Computed values

## diffusion of Zn along the fcc Rh Σ5 (210)[001] symmetric tilt GB
GGA-PBEsol results
remark: the same calculation in r2SCAN missed its lab check
activation energy for migration of the Zn–vacancy pair on Rh sites along [001]: 1.32 eV
activation energy for migration of the Zn–vacancy pair on Rh sites along [1-20]: 1.62 eV
Zn interstitial(cy) migration barrier along [001]: 1.32 eV
Zn interstitial(cy) migration barrier along [1-20]: 1.83 eV